ordered Ge0.5Si0.5O2 (space group C2), neutral missing O atom / r2SCAN with the RPA's correction / RPA-corrected E_f(V_X) for the most electronegative element X 3.00 eV
CaAu5 (space group P6/mmm), neutral missing Au atom / r2SCAN with the RPA's correction / RPA-corrected E_f(V_X) for the most electronegative element X 0.90 eV